Simulation summary

Crystal, Symmetry, System, Theory, Result
Sc6ZnSb2, P-62m, -, DFT (r2SCAN), mean interband ε″ (800–2500 nm) 22
YZr3Al8, R3m, -, DFT (r2SCAN), slope of ln(magnetic moment) vs. ln(volume) 10.3; hydrostatic bulk modulus 110 GPa
LaScPt2Sn2, P-3m1, 119Sn Mössbauer spectrum, DFT (r2SCAN), Sn isomer shift δ (vs. CaSnO3 or SnO2) 1.63 mm/s; quadrupole splitting (QS) at the Sn site -1.08 mm/s; tin electric field gradient (V_zz) 13.0 ×10²¹ V/m²; Sn-site field-gradient asymmetry parameter 0.00
NaC10NF14, P-1, -, r2SCAN + spin-orbit coupling, VB spin splitting 0.00 meV; spin-splitting coefficient α_VB 0.00 eV Å; SOC-induced conduction-band spin splitting 0.00 meV; conduction-band spin-splitting constant α 0.00 eV Å